Calculated properties

With r²SCAN+rVV10 + transition-state theory with a kT/h prefactor, we obtain for a Ge dangling bond backed by two Si and one Ge near the interface of SiO2 on relaxed Si0.5Ge0.5(001) (0.5 Å into the Si0.5Ge0.5 from interface 2, total charge 0, reaction: Ge-H + H2O → Ge-OH + H2) (remark: one path at one site in one model; not checked against measurements) a log10 of the forward rate constant (s⁻¹) from the ZPE-corrected barrier at 125 °C of -12.9 and a log10 of the forward rate constant (s⁻¹) from the ZPE-corrected barrier at 400 °C of -2.1.

Calculations on a single O vacancy near where noncrystalline Al2O3 meets the (001) face of SnO (6.0 Å into the amorphous Al2O3 from interface 1, total charge 0, reaction: the O vacancy + H2 → 2 H on its cations) with HISS + transition-state theory with a kT/h prefactor (remark: one path at one site in one model; not checked against measurements) yield a log10 of the forward rate constant (s⁻¹) from the ZPE-corrected barrier at 125 °C of 6.8, a log10 of the forward rate constant (s⁻¹) from the ZPE-corrected barrier at 400 °C of 9.5, a decadic logarithm of the ZPVE-corrected rate constant of the reverse reaction in s⁻¹ at 125 °C of -14.1 and a decadic logarithm of the ZPVE-corrected rate constant of the reverse reaction in s⁻¹ at 400 °C of -2.8.

Calculations on a regular interfacial Si-N bond at polar 4H-SiC faces covered by nitrided SiO2 (1.6 Å into the amorphous SiO2 from interface 1, the Si face, (0001), of 4H-SiC against nitrided SiO2, total charge 0, reaction: Si-N + H2 → Si-H + H-N) with r²SCAN+rVV10 + transition-state theory with a kT/h prefactor (remark: one path at one site in one model; may include a change elsewhere in the stack; not checked against measurements) yield a log10 of the forward rate constant (s⁻¹) from the ZPE-corrected barrier at 125 °C of -16.1, a log10 of the forward rate constant (s⁻¹) from the ZPE-corrected barrier at 400 °C of -4.0, a decadic logarithm of the ZPVE-corrected rate constant of the reverse reaction in s⁻¹ at 125 °C of -1.8 and a decadic logarithm of the ZPVE-corrected rate constant of the reverse reaction in s⁻¹ at 400 °C of 4.5.

Calculations on a regular Al-O bond in the near-interface region of Al2O3 on the In-terminated (001) surface of InAs (2.4 Å into the amorphous Al2O3 from interface 1, the upper cation-terminated (001) face of InAs against Al2O3, total charge 0, reaction: among the atoms of Al-O + H2, a step that breaks O-Al, O-Al, Al-O, Al-O, Al-O, Al-O and H-H and forms In-H, Al-O, Al-O, O-Al and O-H) with HSE06 + transition-state theory with a kT/h prefactor (remark: one path at one site in one model; a more direct path may be much lower; an end point may not be fully relaxed; HSE06 and r2SCAN have different tops; not checked against measurements) yield a log10 of the forward rate constant (s⁻¹) from the ZPE-corrected barrier at 125 °C of 7.3, a log10 of the forward rate constant (s⁻¹) from the ZPE-corrected barrier at 400 °C of 9.8, a decadic logarithm of the ZPVE-corrected rate constant of the reverse reaction in s⁻¹ at 125 °C of 9.2 and a decadic logarithm of the ZPVE-corrected rate constant of the reverse reaction in s⁻¹ at 400 °C of 10.9.

Calculations on oxygen vacancy near the a-Hf0.5Zr0.5O2/a-SiO2 interface (5.6 Å into the amorphous Hf0.5Zr0.5O2 from interface 1, total charge +1, reaction: H in the O vacancy → the vacancy + H on a nearby anion) with r²SCAN + transition-state theory with a kT/h prefactor (remark: one path at one site in one model; an end point may not be fully relaxed; may include a change elsewhere in the stack; a lower spin state wasn't relaxed; not checked against measurements) yield a log10 of the forward rate constant (s⁻¹) from the ZPE-corrected barrier at 125 °C of -18.2, a log10 of the forward rate constant (s⁻¹) from the ZPE-corrected barrier at 400 °C of -5.3, a decadic logarithm of the ZPVE-corrected rate constant of the reverse reaction in s⁻¹ at 125 °C of 9.6 and a decadic logarithm of the ZPVE-corrected rate constant of the reverse reaction in s⁻¹ at 400 °C of 11.2.

Calculations on an unsaturated Ge bond with Ge_2Si back-bonds near the SiO2/Si0.25Ge0.75(001) interface, Si0.25Ge0.75 being strain-free (0.5 Å into the Si0.25Ge0.75 from interface 2, total charge 0, reaction: Ge-H + H′2 → Ge-H′ + HH′) with RPBE + transition-state theory with a kT/h prefactor (remark: one path at one site in one model; the same calculation in HSE06 missed its lab check) yield a log10 of the forward rate constant (s⁻¹) from the ZPE-corrected barrier at 125 °C of -22.3, a log10 of the forward rate constant (s⁻¹) from the ZPE-corrected barrier at 400 °C of -7.7, a decadic logarithm of the ZPVE-corrected rate constant of the reverse reaction in s⁻¹ at 125 °C of -11.1 and a decadic logarithm of the ZPVE-corrected rate constant of the reverse reaction in s⁻¹ at 400 °C of -1.1.

Calculations on a near-interface Si dangling bond backed by three Si, Al2O3 on Si(001) (0.5 Å into the Si from interface 2, the lower (001) face of Si against Al2O3, total charge 0, reaction: Si-H → bare Si + H on a nearby anion) with HSE06 + transition-state theory with a kT/h prefactor (remark: one path at one site in one model; this method missed its lab check) yield a log10 of the forward rate constant (s⁻¹) from the ZPE-corrected barrier at 125 °C of -10.3, a log10 of the forward rate constant (s⁻¹) from the ZPE-corrected barrier at 400 °C of -0.6, a decadic logarithm of the ZPVE-corrected rate constant of the reverse reaction in s⁻¹ at 125 °C of 4.3 and a decadic logarithm of the ZPVE-corrected rate constant of the reverse reaction in s⁻¹ at 400 °C of 8.1.

Calculations on a near-interface Zn-O bond in amorphous Al2O3/ZnO(11-20) (0.1 Å into the ZnO from interface 1, total charge 0, reaction: Zn-O + H2 → Zn-H + H-O) with RPBE + transition-state theory with a kT/h prefactor (remark: one path at one site in one model; the reactants have a lower arrangement; not checked against measurements) yield a log10 of the forward rate constant (s⁻¹) from the ZPE-corrected barrier at 125 °C of 9.5 and a log10 of the forward rate constant (s⁻¹) from the ZPE-corrected barrier at 400 °C of 11.1.

Calculations on three-coordinated Si defect (2 × Si, 1 × O neighbors) near the interface of Si(001) with HfSiO4 (0.6 Å into the Si from interface 2, the lower (001) face of Si against HfSiO4, total charge -1, reaction: Si-H + H in a bond of the channel → bare Si + H2) with HSE06 + transition-state theory with a kT/h prefactor (remark: one path at one site in one model; the bonds that change differ from those named; this method missed its lab check) yield a log10 of the forward rate constant (s⁻¹) from the ZPE-corrected barrier at 125 °C of -2.5, a log10 of the forward rate constant (s⁻¹) from the ZPE-corrected barrier at 400 °C of 4.0, a decadic logarithm of the ZPVE-corrected rate constant of the reverse reaction in s⁻¹ at 125 °C of 7.4 and a decadic logarithm of the ZPVE-corrected rate constant of the reverse reaction in s⁻¹ at 400 °C of 9.9.

With HISS + transition-state theory with a kT/h prefactor, we obtain for a •N=Si2 center near the Si3N4 interface with polar GaN surfaces (2.7 Å into the amorphous Si3N4 from interface 1, the Ga face, (0001), of GaN against Si3N4, total charge 0, reaction: N-H + H′2 → N-H′ + HH′) (remark: one path at one site in one model; more than one step, with one saddle converged; only one step of a longer route, starting from an intermediate; not checked against measurements) a log10 of the forward rate constant (s⁻¹) from the ZPE-corrected barrier at 125 °C of -4.5, a log10 of the forward rate constant (s⁻¹) from the ZPE-corrected barrier at 400 °C of 2.8, a decadic logarithm of the ZPVE-corrected rate constant of the reverse reaction in s⁻¹ at 125 °C of -4.5 and a decadic logarithm of the ZPVE-corrected rate constant of the reverse reaction in s⁻¹ at 400 °C of 2.9.

With r²SCAN + transition-state theory with a kT/h prefactor, we obtain for a near-interface N-Ga3 dangling bond for Al2SiO5 on GaN(0001) (1.1 Å into the GaN from interface 2, the N face, (000-1), of GaN against Al2SiO5, total charge 0, reaction: N-H + H′2 → N-H′ + HH′) (remark: one path at one site in one model; not checked against measurements) a log10 of the forward rate constant (s⁻¹) from the ZPE-corrected barrier at 125 °C of -5.1, a log10 of the forward rate constant (s⁻¹) from the ZPE-corrected barrier at 400 °C of 2.5, a decadic logarithm of the ZPVE-corrected rate constant of the reverse reaction in s⁻¹ at 125 °C of -5.1 and a decadic logarithm of the ZPVE-corrected rate constant of the reverse reaction in s⁻¹ at 400 °C of 2.5.

With RPBE + transition-state theory with a kT/h prefactor, we obtain for a Si₂Ge≡Si• defect at a HfO2/SiO2 dielectric on Si0.75Ge0.25(001) pseudomorphic to Si (0.4 Å into the Si0.75Ge0.25 from interface 1, the upper (001) face of Si0.75Ge0.25 against SiO2, total charge 0, reaction: Si• + HCl → Si-Cl + H) (remark: one path at one site in one model; the released atom ends up bonded, not free; an end point may not be fully relaxed; not checked against measurements) a log10 of the forward rate constant (s⁻¹) from the ZPE-corrected barrier at 125 °C of 0.3 and a log10 of the forward rate constant (s⁻¹) from the ZPE-corrected barrier at 400 °C of 5.7.

Calculations on a Si dangling bond (backed by three O) near the interface of SiO2 on Si(001) under 1.5% biaxial compression (3.6 Å into the amorphous SiO2 from interface 2, total charge 0, reaction: Si• + H2 → Si-H + H) with r²SCAN + transition-state theory with a kT/h prefactor (remark: one path at one site in one model; the same calculation in HSE06 missed its lab check) yield a log10 of the forward rate constant (s⁻¹) from the ZPE-corrected barrier at 125 °C of 8.6 and a log10 of the forward rate constant (s⁻¹) from the ZPE-corrected barrier at 400 °C of 10.6.

Calculations on a near-interface Ge dangling bond backed by three Ge, Al2O3 on Ge(001) (0.7 Å into the Ge from interface 1, the upper (001) face of Ge against Al2O3, total charge 0, reaction: Ge• + NH3 → Ge-NH2 + H) with HSE06 + transition-state theory with a kT/h prefactor (remark: one path at one site in one model; the bonds that change differ from those named; the released atom ends up bonded, not free; a carrier stays in the bands, so the reacting atoms have another charge; not checked against measurements) yield a log10 of the forward rate constant (s⁻¹) from the ZPE-corrected barrier at 125 °C of -3.1, a log10 of the forward rate constant (s⁻¹) from the ZPE-corrected barrier at 400 °C of 3.6, a decadic logarithm of the ZPVE-corrected rate constant of the reverse reaction in s⁻¹ at 125 °C of -8.3 and a decadic logarithm of the ZPVE-corrected rate constant of the reverse reaction in s⁻¹ at 400 °C of 0.6.

With HSE06 + transition-state theory with a kT/h prefactor, we obtain for a near-interface Si dangling bond with three O back-bonds at SiO2/Si-strained Si0.75Ge0.25(110) (4.3 Å into the amorphous SiO2 from interface 2, total charge 0, reaction: Si-H + HF → Si-F + H2) (remark: one path at one site in one model; not checked against measurements) a log10 of the forward rate constant (s⁻¹) from the ZPE-corrected barrier at 125 °C of -7.1 and a log10 of the forward rate constant (s⁻¹) from the ZPE-corrected barrier at 400 °C of 1.3.

With HSE06 + transition-state theory with a kT/h prefactor, we obtain for an O vacancy near the interface of GeO2 on Ge(001) (5.1 Å into the amorphous GeO2 from interface 2, total charge 0, reaction: Ge-Ge + HF → Ge-F + H-Ge) (remark: one path at one site in one model; may include a change elsewhere in the stack; not checked against measurements) a log10 of the forward rate constant (s⁻¹) from the ZPE-corrected barrier at 125 °C of -0.2, a log10 of the forward rate constant (s⁻¹) from the ZPE-corrected barrier at 400 °C of 5.4, a decadic logarithm of the ZPVE-corrected rate constant of the reverse reaction in s⁻¹ at 125 °C of -12.1 and a decadic logarithm of the ZPVE-corrected rate constant of the reverse reaction in s⁻¹ at 400 °C of -1.7.